We ran r2SCAN-D4//ωB97X-D3(BJ) on the gas-phase electron–WO(NH2) collision process yielding the W(NH2)⁺ fragment ion, a neutral O atom and 2 free electrons (remark: not checked against measurements) and found that its thermodynamic threshold (T = 0 K) is 14.35 eV.
When an In atom (neighbours O at 2.04, 2.11, 2.16 and 2.51 Å; nearest metal Zn at 3.05 Å; 1.94 Å from the defect) with the most spin in its sphere at an O vacancy holding one H (charge 0; as H on metal; the missing O was bonded to 2 In and 1 Zn; nearest metals In at 1.8 Å, In at 1.9 Å, Zn at 2.2 Å, Zn at 2.5 Å and In at 3.5 Å) in amorphous InGaZnO4 with a low mass density of 5.24 g cm⁻³ is calculated with HSE06 on r2SCAN geometries (remark: not checked against measurements; a learned potential made the glass; this method's Ga and In couplings were 30 to 70% too small in two measured radicals; the isotropic part lacks core polarization; this form is never the stable one in HSE06), the ¹¹⁵In Fermi contact hyperfine coupling is 2823 MHz, the ¹¹⁵In HFCC (smallest-magnitude principal component) is 2742 MHz, the principal hyperfine parameter Aii of ¹¹⁵In (second largest in magnitude) is 2746 MHz and the largest-magnitude principal value of the ¹¹⁵In hyperfine tensor is 2981 MHz.
We ran r2SCAN on r2SCAN+rVV10 geometries on a C atom (in CHF2; bonded to H and 2 F, and to Si of the surface) of reacted CF2 (turned into CHF2 (with H from the slab, on Si)) on H/4H-SiC(0001) (1 ML, atop Si) (θ = 1.02 nm⁻²) (remark: other products may be lower) and found that its ground-state QTAIM charge of C is 0.52 e, its C Bader charge (core-hole state, incl. hole charge) is 0.00 e and its Bader electrons gained by the adsorbate upon core-hole creation (overestimates the charge transfer) is 0.27.
We ran r2SCAN+rVV10 on the etch step *TaOF2 + *F → TaOF3(g) (the Ta is an adatom, and takes F from the terrace) on Ta(110) with 3.3 F per nm² on its terrace (1.23 nm² cell) (remark: not checked against measurements) and found that its ΔEr for forming the separated products is 4.03 eV, its ΔEr for forming the adsorbed products, before they desorb is 0.63 eV, its energy change on desorption of the gaseous product is 3.40 eV, its energy of reaction forming the adsorbed product, lowest-energy structure found is 0.26 eV and its negative of the adsorption energy of the gaseous product in its most stable adsorbed form found is 3.77 eV.
We ran harmonic transition-state theory on optB88-vdW//rev-vdW-DF2 on the reaction CO* → C* + O* on Co/Si-terminated CoSi(100) (remark: the same calculation in rev-vdW-DF2 missed its lab check on barriers; the surface itself rearranges) and found that its log₁₀(k_−1/s⁻¹), reverse step, per site with θ = 1 for each reacting adsorbate, T = 300 °C is 0.9.
We ran ωB97M-V/C-PCM//B3LYP-D4 on the aqueous cleavage of the Si-H bond of Si(OSiH3)3-H (a cluster model of silicon's native oxide) by two HF (microsolvated by 3 additional H2O, c(preassociated etchant) = 1 mol/L, associative path) (remark: this method missed its lab check; the change with temperature is unreliable) and found that its log10 of the Eyring rate constant per bond (s⁻¹) at 80 °C and 1 M preassociated etchant is -4.4.
We ran r2SCAN+rVV10 on one Mo atom on free-standing monolayer 1H-MoTe2 with two Te vacancies, one in each face and as close as they can be (where it lands) (remark: this method missed its lab check) and found that its magnitude of z relative to the sheet midplane is 1.48 Å.
We ran binary-encounter-Bethe (BEB) theory on Hartree-Fock orbitals with an ωB97M-V threshold on gaseous Zn(NH2) (name: amidozinc) (remark: not checked against measurements) and found that its total cross section for ionization by electron impact at 10 eV is 0.318 Å², its total cross section for ionization by electron impact at 12 eV is 0.804 Å², its total cross section for ionization by electron impact at 15 eV is 1.55 Å², its total cross section for ionization by electron impact at 20 eV is 2.68 Å², its total cross section for ionization by electron impact at 30 eV is 4.23 Å² and its total cross section for ionization by electron impact at 50 eV is 5.53 Å².
When the reaction O-H* + Mo(NtBu)2(NMe2)2 → O-Mo(NtBu)2(NMe2)* + HNMe2 (first ligand exchange) on hydroxylated monoclinic-phase HfO2 (-111), OH site density 2.3 per nm² terminal plus 2.3 per nm² bridging (surface supercell of 1.31 nm²) is calculated with HSE06-D3(BJ)//r2SCAN+rVV10 (remark: r2SCAN+rVV10 missed its lab check on barriers; no saddle was found; the barrier from the intact adsorbed state is unknown), the overall kinetic barrier for reaction and desorption (largest cumulative climb between any state and a later one) is 0.85 eV.
We ran transition-state theory on rev-vdW-DF2//r2SCAN+rVV10 on the reaction C2H5O* → C2H5* + O* at a full inhibitor layer of ethanol (bound by EtOH → C2H5O* + ½ H2; 4.7 per nm²) on clean (111) surface of copper (supercell area of 1.48 nm²) (remark: r2SCAN+rVV10 missed its lab check on layers' densities and losses; with estimated vibrations) and found that its log10 of the forward reaction rate constant in s⁻¹, T = 250 °C is -1.5.
When trimethylamine adsorbed on clean (110) surface of molybdenum (supercell area of 1.12 nm²) is calculated with transition-state theory on optB88-vdW//r2SCAN+rVV10 (remark: not checked against measurements), the Arrhenius activation energy for molecular desorption (250 °C) is 1.13 eV, the log10(k_des/s⁻¹) for molecular desorption at 150 °C is 3.2, the log10(k_des/s⁻¹) for molecular desorption at 250 °C is 5.8, the log10(k_des/s⁻¹) for molecular desorption at 350 °C is 7.6 and the log10(k_des/s⁻¹) for molecular desorption at 450 °C is 8.8.
We ran ωB97M-V/SMD//B3LYP-D4 on Si–O scission in SiO2 by F⁻(aq) with NH4⁺(aq) (cluster model: Si(OSiH3)2(OH)-OSiH3) (microsolvated by 3 additional H2O, c(preassociated etchant) = 1 mol/L, associative path) (remark: this method missed its lab check) and found that its reactant complex (RC) electronic energy relative to infinitely separated reactants is -50.0 kJ/mol, its electronic energy of the first saddle point (Si–F bond formation) measured from the separated reactants is -35.3 kJ/mol, its electronic energy of the adduct intermediate relative to the separated reactants is -59.2 kJ/mol, its electronic energy of the silicon–oxygen bond cleavage transition state (TS2) referenced to the infinitely separated reactants is -2.9 kJ/mol and its ΔE_elec of the product complex vs. separated reactants is -38.4 kJ/mol.
When the reaction 1/2 Cl2(g) → Cl(surface) on (010) face of orthorhombic NiSi (Pnma, b shortest), initially bare, with chlorine adsorbed at an areal density of 14.2 atoms nm⁻² (cell area 1.13 nm²) is calculated with rev-vdW-DF2//r2SCAN+rVV10 (remark: not checked against measurements; a rebuilt layer, which a real surface needn't reach; the starting surface has a lower form), the average ΔE of reaction over the coverage range from zero to the present coverage is -1.67 eV and the coverage-averaged reaction energy, 10.6 nm⁻² → this coverage is -1.11 eV.
We ran transition-state theory on HSE06-D3(BJ)//r2SCAN+rVV10 on the etch step (*Ge)GeF3 + HF(g) → *GeH + GeF4(g) (HF breaking the last Ge-Ge back bond; once the site has reacted with 2 F2) on dimerized Ge(100)-(2×1) with one terminal Ge-F bond per dimer atom (in-plane cell area of 1.28 nm²) (remark: r2SCAN+rVV10 missed its lab check on barriers; a higher saddle may lie on the way) and found that its log10 of the forward rate per vacant site (s⁻¹) from the gas at a reactant partial pressure of 1 Torr and 25 °C is -22.8, its log10 of the forward rate per vacant site (s⁻¹) from the gas at a reactant partial pressure of 1 Torr and 250 °C is -11.8, its log10 of the forward rate per vacant site (s⁻¹) from the gas at a reactant partial pressure of 1 Torr and 600 °C is -5.9, its common logarithm of the rate coefficient in s⁻¹ for crossing the barrier from the adsorbed state at 25 °C is -20.8, its common logarithm of the rate coefficient in s⁻¹ for crossing the barrier from the adsorbed state at 250 °C is -6.4 and its common logarithm of the rate coefficient in s⁻¹ for crossing the barrier from the adsorbed state at 600 °C is 1.2.
When the aqueous cleavage of the Si-N bond of Si(NH2)2F-N(SiH3)2 (a cluster model of silicon nitride) by water (3 further explicit waters, in pure water, associative path) is calculated with ωB97M-V/SMD//B3LYP-D4 (remark: this method missed its lab check), the Gibbs free energy of association of the separated reactants into the reactant complex at 25 °C is 21.4 kJ/mol, the Gibbs energy change from the separated reactants to the first intermediate (adduct) at 25 °C is 45.8 kJ/mol, the ΔG(separated reactants → TS2) at 25 °C with 3 H transfers in TS2 is 67.0 kJ/mol, the Gibbs free energy change from the separated reactants to the second intermediate, an adduct, at 25 °C is -12.3 kJ/mol, the ΔG‡ for H transfer via TS3 measured from the separated reactants at 25 °C is 29.0 kJ/mol and the relative Gibbs energy of intermediate 3 (adduct, 25 °C, separated reactants = 0) is 26.1 kJ/mol.
When a Fe-for-Ga substitution next to H in an interstitial position in monoclinic Ga2O3 (charge +1, spin 5/2, on the Ga site with 6 O at a mean 2.00 Å, about Cs symmetry, nucleus: Ga with 4 O at 1.83 to 1.85 Å, 3.31 Å from the atom with the most spin, mean of 2 alike) is calculated with r2SCAN on HSE06 geometries (remark: the isotropic part lacks core polarization; in a test radical the isotropic part was over 25% off the all-electron value), the A_iso(⁶⁹Ga) is 7.35 MHz and the ⁶⁹Ga anisotropic hyperfine parameter b (A∥ = a + 2b) is 0.90 MHz.